Calculated properties

DD-PBE0 on HSE06 geometries predicts that a Sr–Nb defect pair (Sr_Zr–Nb_Zr) in monoclinic ZrO2 (P21/c) (charge 0, spin 1/2, about C1 symmetry, nucleus: O with 1 O at 2.09 Å and 4 Zr at 2.21 to 2.48 Å, 2.09 Å from the atom with the most spin) (remark: this charge is never the stable one) has an a_iso(¹⁷O) of -74.2 MHz, an anisotropic part b of the ¹⁷O hyperfine interaction (A∥ = a_iso + 2b) of -70.6 MHz, a ¹⁷O C_Q of -6.59 MHz and a Voronoi atomic spin population ρ of 0.435 electrons.
PBEsol on HSE06 geometries predicts that a Zr–Y defect pair (Zr_Hf–Y_Hf) in hafnium oxide HfO2 (Pca21) (charge +1, spin 1, about C1 symmetry, nucleus: O with 2 Hf at 2.10 to 2.14 Å, 1 O at 2.31 Å and 1 Y at 2.37 Å, 4.39 Å from the atom with the most spin) (remark: the electron may be partly the host's own) has an a_iso(¹⁷O) of -14.4 MHz, an anisotropic part b of the ¹⁷O hyperfine interaction (A∥ = a_iso + 2b) of -33.2 MHz, a ¹⁷O C_Q of -6.50 MHz and a Voronoi atomic spin population ρ of 0.436 electrons.
PBEsol on HSE06 geometries gives Mg on Al's site next to Y on Al's site in α-Al2O3 (R-3c) (charge +1, spin 1, about C1 symmetry, nucleus: O with 2 Al at 1.91 to 1.93 Å, 1 Mg at 2.00 Å, 1 Y at 2.12 Å and 1 O at 2.16 Å, 2.62 Å from the atom with the most spin) an a_iso(¹⁷O) of -26.3 MHz, an anisotropic part b of the ¹⁷O hyperfine interaction (A∥ = a_iso + 2b) of -23.9 MHz, a ¹⁷O C_Q of -4.30 MHz and a Voronoi atomic spin population ρ of 0.310 electrons.
DD-PBE0 on HSE06 geometries predicts that Mn replacing Hf in hafnium zirconium oxide HfZrO4 (Pc) (polar orthorhombic phase, Hf and Zr in alternate (001) planes, charge 0, spin 3/2, about C1 symmetry, nucleus: O with 1 Mn at 1.90 Å, 1 Hf at 2.07 Å and 1 Zr at 2.21 Å, 1.9 Å from the atom with the most spin) has an a_iso(¹⁷O) of 1.08 MHz, an anisotropic part b of the ¹⁷O hyperfine interaction (A∥ = a_iso + 2b) of 4.29 MHz, a ¹⁷O C_Q of -5.00 MHz and a Voronoi atomic spin population ρ of -0.019 electrons.
HSE predicts that a Zn–Fe defect pair (Zn_Ga–Fe_Ga) in beta-Ga2O3 (charge +2, spin 3, on the Ga site with 4 O at a mean 1.84 Å and the Ga site with 6 O at a mean 2.00 Å, about C1 symmetry, nucleus: O with 2 Ga at 1.90 to 2.03 Å and 1 Zn at 1.98 Å, 3.63 Å from the atom with the most spin) (remark: the ground state is unsure) has an a_iso(¹⁷O) of -12.8 MHz, an anisotropic part b of the ¹⁷O hyperfine interaction (A∥ = a_iso + 2b) of -17.5 MHz, a ¹⁷O C_Q of -8.58 MHz, a η_Q of 0.33, a Voronoi atomic spin population ρ of 0.665 electrons and a net s-electron spin within the atom's projector augmented-wave sphere of 0.014 electrons.
HSE predicts that a Li–Ga defect pair (Li_Mg–Ga_Mg) in B1 MgO (charge +1, spin 1/2, about Cs symmetry, nucleus: O with 6 Mg at 2.08 to 2.15 Å, 2.92 Å from the atom with the most spin, mean of 2 alike) (remark: HSE06, which gave the structure, may spread the hole too far) has an a_iso(¹⁷O) of -2.69 MHz, an anisotropic part b of the ¹⁷O hyperfine interaction (A∥ = a_iso + 2b) of -7.33 MHz, a ¹⁷O C_Q of -0.97 MHz, a η_Q of 0.32, a Voronoi atomic spin population ρ of 0.042 electrons and a net s-electron spin within the atom's projector augmented-wave sphere of 0.001 electrons.
DD-PBE0 on HSE06 geometries gives Ga on Si's site next to Zr on Si's site in α-quartz SiO2 (P3221) (charge 0, spin 1/2, about C1 symmetry, nucleus: O with 1 Ga at 1.93 Å and 1 Zr at 2.05 Å, with the most spin) (remark: HSE06, which gave the structure, may spread the hole too far) an a_iso(¹⁷O) of -52.2 MHz, an anisotropic part b of the ¹⁷O hyperfine interaction (A∥ = a_iso + 2b) of -130 MHz, a ¹⁷O C_Q of -15.3 MHz and a Voronoi atomic spin population ρ of 0.896 electrons.